Simulation summary

At the HSE06 level, vanadium(IV) oxide(100) surface [P-1, triclinic] (film 4.6 angstroms in thickness) shows an ionisation energy of 6.39 eV.